Computed values

Formula, Symmetry, Theory, Result
Hf3ScN4, Pm-3m, r²SCAN, current spin polarization (I_maj − I_min)/(I_maj + I_min) 0.00 %; minimum plasma frequency over all directions 8.02 eV; max. eigenvalue of the ωp tensor 8.02 eV; resistivity–mean free path product 8.3 10⁻¹⁶ Ω m²; product of bulk resistivity and mean free path along the most favourable axis 8.3 10⁻¹⁶ Ω m²; worst-axis ρλ product 8.3 10⁻¹⁶ Ω m²
Sn3SbAs2, P-3m1, r2SCAN+rVV10, current spin polarization (I_maj − I_min)/(I_maj + I_min) 0.00 %; rms Fermi velocity 13.86 10⁵ m/s; minimum plasma frequency over all directions 7.77 eV; resistivity–mean free path product 11.4 10⁻¹⁶ Ω m²; product of bulk resistivity and mean free path along the most favourable axis 11.0 10⁻¹⁶ Ω m²; worst-axis ρλ product 11.6 10⁻¹⁶ Ω m²
Ni2Te, P63/mmc, r²SCAN, current spin polarization (I_maj − I_min)/(I_maj + I_min) 0.00 %; minimum plasma frequency over all directions 5.61 eV; max. eigenvalue of the ωp tensor 5.76 eV; resistivity–mean free path product 7.9 10⁻¹⁶ Ω m²; product of bulk resistivity and mean free path along the most favourable axis 7.4 10⁻¹⁶ Ω m²; worst-axis ρλ product 8.2 10⁻¹⁶ Ω m²
GaZn2Cu3, P4/mmm, r²SCAN, current spin polarization (I_maj − I_min)/(I_maj + I_min) 0.00 %; minimum plasma frequency over all directions 8.12 eV; max. eigenvalue of the ωp tensor 8.79 eV; resistivity–mean free path product 9.0 10⁻¹⁶ Ω m²; product of bulk resistivity and mean free path along the most favourable axis 8.5 10⁻¹⁶ Ω m²; worst-axis ρλ product 10.0 10⁻¹⁶ Ω m²
NaSn2As2, R-3m, r²SCAN, current spin polarization (I_maj − I_min)/(I_maj + I_min) 0.00 %; minimum plasma frequency over all directions 1.93 eV; max. eigenvalue of the ωp tensor 2.99 eV; resistivity–mean free path product 34.6 10⁻¹⁶ Ω m²; product of bulk resistivity and mean free path along the most favourable axis 29.0 10⁻¹⁶ Ω m²; worst-axis ρλ product 55.9 10⁻¹⁶ Ω m²
ScTe3, Cmcm, r2SCAN+rVV10, current spin polarization (I_maj − I_min)/(I_maj + I_min) 0.00 %; rms Fermi velocity 13.71 10⁵ m/s; minimum plasma frequency over all directions 0.58 eV; resistivity–mean free path product 19.5 10⁻¹⁶ Ω m²; product of bulk resistivity and mean free path along the most favourable axis 12.4 10⁻¹⁶ Ω m²; plasma frequency along the a axis 7.23 eV
Ge2OF5, C2, r2SCAN+rVV10, current spin polarization (I_maj − I_min)/(I_maj + I_min) 0.00 %; rms Fermi velocity 6.62 10⁵ m/s; minimum plasma frequency over all directions 3.16 eV; resistivity–mean free path product 26.3 10⁻¹⁶ Ω m²; product of bulk resistivity and mean free path along the most favourable axis 21.2 10⁻¹⁶ Ω m²; worst-axis ρλ product 31.1 10⁻¹⁶ Ω m²
cupric sulfide (CuS), R-3m, r²SCAN, current spin polarization (I_maj − I_min)/(I_maj + I_min) 0.00 %; minimum plasma frequency over all directions 2.52 eV; max. eigenvalue of the ωp tensor 4.66 eV; resistivity–mean free path product 13.1 10⁻¹⁶ Ω m²; product of bulk resistivity and mean free path along the most favourable axis 10.1 10⁻¹⁶ Ω m²; worst-axis ρλ product 32.3 10⁻¹⁶ Ω m²
ScPo, Fm-3m, r²SCAN, current spin polarization (I_maj − I_min)/(I_maj + I_min) 0.00 %; minimum plasma frequency over all directions 3.79 eV; max. eigenvalue of the ωp tensor 3.79 eV; resistivity–mean free path product 15.6 10⁻¹⁶ Ω m²; product of bulk resistivity and mean free path along the most favourable axis 15.6 10⁻¹⁶ Ω m²; worst-axis ρλ product 15.6 10⁻¹⁶ Ω m²
CuTe3, Im-3m, r2SCAN+rVV10, current spin polarization (I_maj − I_min)/(I_maj + I_min) 0.00 %; rms Fermi velocity 9.19 10⁵ m/s; minimum plasma frequency over all directions 6.94 eV; resistivity–mean free path product 11.3 10⁻¹⁶ Ω m²; product of bulk resistivity and mean free path along the most favourable axis 11.3 10⁻¹⁶ Ω m²; worst-axis ρλ product 11.3 10⁻¹⁶ Ω m²
Sn5Te6, R-3m, r²SCAN, current spin polarization (I_maj − I_min)/(I_maj + I_min) 0.00 %; minimum plasma frequency over all directions 2.10 eV; max. eigenvalue of the ωp tensor 2.68 eV; resistivity–mean free path product 37.1 10⁻¹⁶ Ω m²; product of bulk resistivity and mean free path along the most favourable axis 32.8 10⁻¹⁶ Ω m²; worst-axis ρλ product 50.5 10⁻¹⁶ Ω m²
Sm4Ni10As7, P-6, r2SCAN+rVV10, "current spin polarization (I_maj − I_min)/(I_maj + I_min) 0.00 %; ωp,max/ωp,mid 2.2"
NiB, Cmcm, r²SCAN, current spin polarization (I_maj − I_min)/(I_maj + I_min) 0.00 %; minimum plasma frequency over all directions 4.30 eV; max. eigenvalue of the ωp tensor 5.72 eV; resistivity–mean free path product 10.9 10⁻¹⁶ Ω m²; product of bulk resistivity and mean free path along the most favourable axis 8.7 10⁻¹⁶ Ω m²; worst-axis ρλ product 14.3 10⁻¹⁶ Ω m²
Sr14Ge11N6, Pmmn, r2SCAN+rVV10, current spin polarization (I_maj − I_min)/(I_maj + I_min) 0.00 %; rms Fermi velocity 4.46 10⁵ m/s; minimum plasma frequency over all directions 0.83 eV; resistivity–mean free path product 52.0 10⁻¹⁶ Ω m²; product of bulk resistivity and mean free path along the most favourable axis 23.1 10⁻¹⁶ Ω m²; worst-axis ρλ product 224.5 10⁻¹⁶ Ω m²
Bi2PbTl2, I4mm, r2SCAN+rVV10, current spin polarization (I_maj − I_min)/(I_maj + I_min) 0.00 %; rms Fermi velocity 10.23 10⁵ m/s; minimum plasma frequency over all directions 5.26 eV; resistivity–mean free path product 12.3 10⁻¹⁶ Ω m²; product of bulk resistivity and mean free path along the most favourable axis 10.5 10⁻¹⁶ Ω m²; worst-axis ρλ product 19.1 10⁻¹⁶ Ω m²
ZnAg4Pt2, I4/mmm, r²SCAN, current spin polarization (I_maj − I_min)/(I_maj + I_min) 0.00 %; minimum plasma frequency over all directions 7.44 eV; max. eigenvalue of the ωp tensor 7.72 eV; resistivity–mean free path product 9.9 10⁻¹⁶ Ω m²; product of bulk resistivity and mean free path along the most favourable axis 9.3 10⁻¹⁶ Ω m²; worst-axis ρλ product 11.5 10⁻¹⁶ Ω m²
Sc2Zr, Cmcm, r²SCAN, current spin polarization (I_maj − I_min)/(I_maj + I_min) -35 %; minimum plasma frequency over all directions 2.08 eV; max. eigenvalue of the ωp tensor 3.53 eV; resistivity–mean free path product 16.4 10⁻¹⁶ Ω m²; product of bulk resistivity and mean free path along the most favourable axis 10.4 10⁻¹⁶ Ω m²; worst-axis ρλ product 29.3 10⁻¹⁶ Ω m²
NbHfBa2O6, Fm-3m, r²SCAN, current spin polarization (I_maj − I_min)/(I_maj + I_min) 0.00 %; minimum plasma frequency over all directions 2.78 eV; max. eigenvalue of the ωp tensor 2.78 eV; resistivity–mean free path product 27.5 10⁻¹⁶ Ω m²; product of bulk resistivity and mean free path along the most favourable axis 27.5 10⁻¹⁶ Ω m²; worst-axis ρλ product 27.5 10⁻¹⁶ Ω m²
Nb3SnK2O8F, Cm, r²SCAN, current spin polarization (I_maj − I_min)/(I_maj + I_min) 0.00 %; minimum plasma frequency over all directions 3.17 eV; max. eigenvalue of the ωp tensor 3.40 eV; resistivity–mean free path product 22.2 10⁻¹⁶ Ω m²; product of bulk resistivity and mean free path along the most favourable axis 21.4 10⁻¹⁶ Ω m²; worst-axis ρλ product 22.9 10⁻¹⁶ Ω m²
Sc3Zr5Ti, P-62m, r²SCAN, current spin polarization (I_maj − I_min)/(I_maj + I_min) 0.00 %; minimum plasma frequency over all directions 2.38 eV; max. eigenvalue of the ωp tensor 3.85 eV; resistivity–mean free path product 17.7 10⁻¹⁶ Ω m²; product of bulk resistivity and mean free path along the most favourable axis 12.4 10⁻¹⁶ Ω m²; worst-axis ρλ product 22.5 10⁻¹⁶ Ω m²
Zn3Au4Mg, R-3m, r²SCAN, current spin polarization (I_maj − I_min)/(I_maj + I_min) 0.00 %; minimum plasma frequency over all directions 8.04 eV; max. eigenvalue of the ωp tensor 8.67 eV; resistivity–mean free path product 9.7 10⁻¹⁶ Ω m²; product of bulk resistivity and mean free path along the most favourable axis 9.3 10⁻¹⁶ Ω m²; worst-axis ρλ product 10.8 10⁻¹⁶ Ω m²
Pb2Ta2CS2, R-3m, r²SCAN, current spin polarization (I_maj − I_min)/(I_maj + I_min) 0.00 %; minimum plasma frequency over all directions 1.69 eV; max. eigenvalue of the ωp tensor 5.77 eV; resistivity–mean free path product 19.4 10⁻¹⁶ Ω m²; product of bulk resistivity and mean free path along the most favourable axis 13.9 10⁻¹⁶ Ω m²; worst-axis ρλ product 100.4 10⁻¹⁶ Ω m²
IrZr, Cmcm, r²SCAN, current spin polarization (I_maj − I_min)/(I_maj + I_min) 0.00 %; minimum plasma frequency over all directions 2.41 eV; max. eigenvalue of the ωp tensor 5.78 eV; resistivity–mean free path product 17.5 10⁻¹⁶ Ω m²; product of bulk resistivity and mean free path along the most favourable axis 9.9 10⁻¹⁶ Ω m²; worst-axis ρλ product 47.0 10⁻¹⁶ Ω m²
TaW3, Fm-3m, r²SCAN, current spin polarization (I_maj − I_min)/(I_maj + I_min) 0.00 %; minimum plasma frequency over all directions 6.95 eV; max. eigenvalue of the ωp tensor 6.95 eV; resistivity–mean free path product 9.8 10⁻¹⁶ Ω m²; product of bulk resistivity and mean free path along the most favourable axis 9.8 10⁻¹⁶ Ω m²; worst-axis ρλ product 9.8 10⁻¹⁶ Ω m²
Po2Te, P-3m1, r²SCAN, current spin polarization (I_maj − I_min)/(I_maj + I_min) 0.00 %; minimum plasma frequency over all directions 6.59 eV; max. eigenvalue of the ωp tensor 7.02 eV; resistivity–mean free path product 13.8 10⁻¹⁶ Ω m²; product of bulk resistivity and mean free path along the most favourable axis 12.2 10⁻¹⁶ Ω m²; worst-axis ρλ product 14.7 10⁻¹⁶ Ω m²
GeTa5N4, P-6m2, r²SCAN, current spin polarization (I_maj − I_min)/(I_maj + I_min) 0.00 %; minimum plasma frequency over all directions 0.73 eV; max. eigenvalue of the ωp tensor 3.62 eV; resistivity–mean free path product 28.7 10⁻¹⁶ Ω m²; product of bulk resistivity and mean free path along the most favourable axis 20.0 10⁻¹⁶ Ω m²; worst-axis ρλ product 220.2 10⁻¹⁶ Ω m²
HgBa2SbO6, Fm-3m, r2SCAN+rVV10, current spin polarization (I_maj − I_min)/(I_maj + I_min) 0.00 %; rms Fermi velocity 4.20 10⁵ m/s; minimum plasma frequency over all directions 2.87 eV; resistivity–mean free path product 25.4 10⁻¹⁶ Ω m²; product of bulk resistivity and mean free path along the most favourable axis 25.4 10⁻¹⁶ Ω m²; worst-axis ρλ product 25.4 10⁻¹⁶ Ω m²
AuHg3, Pm-3m, r²SCAN, current spin polarization (I_maj − I_min)/(I_maj + I_min) 0.00 %; minimum plasma frequency over all directions 7.89 eV; max. eigenvalue of the ωp tensor 7.89 eV; resistivity–mean free path product 9.7 10⁻¹⁶ Ω m²; product of bulk resistivity and mean free path along the most favourable axis 9.7 10⁻¹⁶ Ω m²; worst-axis ρλ product 9.7 10⁻¹⁶ Ω m²
lanthanum tritelluride (LaTe3), Cmcm, r2SCAN+rVV10, current spin polarization (I_maj − I_min)/(I_maj + I_min) 0.00 %; rms Fermi velocity 14.49 10⁵ m/s; minimum plasma frequency over all directions 0.57 eV; resistivity–mean free path product 21.6 10⁻¹⁶ Ω m²; product of bulk resistivity and mean free path along the most favourable axis 14.2 10⁻¹⁶ Ω m²; max. eigenvalue of the ωp tensor 7.12 eV
Al7Os4Ge, P4mm, r²SCAN, current spin polarization (I_maj − I_min)/(I_maj + I_min) 0.00 %; minimum plasma frequency over all directions 2.06 eV; max. eigenvalue of the ωp tensor 3.45 eV; resistivity–mean free path product 24.8 10⁻¹⁶ Ω m²; product of bulk resistivity and mean free path along the most favourable axis 14.8 10⁻¹⁶ Ω m²; worst-axis ρλ product 37.7 10⁻¹⁶ Ω m²
In3CsF6, Fm-3m, r2SCAN+rVV10, current spin polarization (I_maj − I_min)/(I_maj + I_min) 0.00 %; rms Fermi velocity 3.89 10⁵ m/s; minimum plasma frequency over all directions 1.08 eV; resistivity–mean free path product 172.5 10⁻¹⁶ Ω m²; product of bulk resistivity and mean free path along the most favourable axis 172.5 10⁻¹⁶ Ω m²; worst-axis ρλ product 172.5 10⁻¹⁶ Ω m²
PdNiLiSb, P4/nmm, r²SCAN, current spin polarization (I_maj − I_min)/(I_maj + I_min) 0.00 %; minimum plasma frequency over all directions 5.38 eV; max. eigenvalue of the ωp tensor 6.04 eV; resistivity–mean free path product 9.9 10⁻¹⁶ Ω m²; product of bulk resistivity and mean free path along the most favourable axis 9.2 10⁻¹⁶ Ω m²; worst-axis ρλ product 11.6 10⁻¹⁶ Ω m²